DFT results

Calculations on a Cr dopant on a Ga site in GaAs with HSE06 (remark: spin-orbit coupling matters here, and is left out; less sure for a partly filled d or f shell; this method missed its lab check) yield a transition level above valence band (0/-1) of 0.63 eV and a transition level below conduction band (0/-1) of 0.72 eV. Experiment gives GaAs (F-43m) a defect level above the valence band of 0.79 eV (for Cr, single acceptor) and a defect level below the conduction band of 0.56 eV (for Cr, deep acceptor, photothermoelectric).
With G0W0 from r2SCAN + r2SCAN relaxation energies, we obtain for an Y dopant on a C site in 4H-SiC (lattice site of multiplicity 2 and Wyckoff letter a, bonded to 4 Si, bond lengths averaging 1.89 Å) (remark: an unsure finite-size correction; less sure for a partly filled d or f shell; the host's gap may be too narrow; not converged with the cell's size; not checked against measurements) a transition level above valence band (+4/+3) of 0.61 eV and a transition level above valence band (+3/+2) of 1.34 eV.
With HISS, we obtain for a vacancy of In in CuAu-I ordered InGaAs2 (P-4m2) (net spin 2 μB at charge -1 and 1 μB at charge -2) (remark: this method missed its lab check) a transition level above valence band (-1/-2) of 0.65 eV and a transition level below conduction band (-1/-2) of 0.29 eV.
Calculations on a La dopant on a Ge site in ordered GeSe0.75S0.25 (#2) (ordered alloy, 2i site coordinated by 1 S and 2 Se, mean distance 2.53 Å) with DD-RSH-CAM + a hydrogenic model with r2SCAN's band mass (remark: less sure for a partly filled d or f shell; this method missed its lab check) yield a transition level above valence band (+1/0) of 1.40 eV and a transition level below conduction band (+1/0) of 0.01 eV.
Calculations on a pair made of a substitutional C dopant and a vacancy in Si (total magnetic moment 0 μB for q = 0 and 1 μB for q = -1) with HSE06 (remark: the spin is unsure; may be a broken-symmetry spin state) yield a transition level above valence band (0/-1) of 0.61 eV and a transition level below conduction band (0/-1) of 0.53 eV.
With r2SCAN with HSE06 band edges, we obtain for a C dopant on an O site in β-Ga2O3 (#12) (at the 4i position with 3 Ga nearest neighbours at 1.87 Å on average) (remark: the host's gap may be too narrow) a transition level above valence band (0/-1) of 3.44 eV and a transition level below conduction band (0/-1) of 0.76 eV.
Calculations on a C interstitial in β-Si3N4 (#176) (total magnetic moment 1 μB for q = -3 and 0 μB for q = -4, metastable configuration at q = -3) with HISS (remark: one charge is never the lowest (negative U); the same atoms are lower as another defect; an unsure charge correction; this method missed its lab check) yield a transition level above valence band (-3/-4) of 4.57 eV and a transition level below conduction band (-3/-4) of 2.05 eV.
With HSE06, we obtain for a Cr dopant on an Al site in AlN (most stable geometry for each charge state) (remark: not checked against measurements) a transition level above valence band (+1/0) of 2.49 eV, a pressure coefficient of the transition level's height above the valence band (+1/0) of 13 meV/GPa and a pressure coefficient of the transition level's depth below the conduction band (+1/0) of 30 meV/GPa.